Compound; Space group; System; Functional; Remark; Direct multiphonon-emission cross section for conduction-band electron capture at room temperature, q = +3 [cm²]; Direct multiphonon-emission cross section for conduction-band electron capture at 150 K, q = +3 [cm²]; Direct multiphonon-emission cross section for conduction-band electron capture at 450 K, q = +3 [cm²]; Direct multiphonon rate coefficient for electron capture at room temperature into the defect with initial charge q = +3 [cm³/s]; Local Arrhenius activation energy of the electron-capture cross-section σn at about 300 K, trap charge +3 before capture [eV]
cubic indium monophosphide; F-43m, cubic; indium self-interstitial (In(i)), spin state with total moment 0 μB for defect charge +3 and 1 μB for defect charge +2; HSE06 + one-dimensional multiphonon theory; "other routes probably dominate; such values missed their lab check badly, and real capture can be far faster"; 4.4e-20; 3.1e-21; 4.1e-19; 1.8e-12; 0.13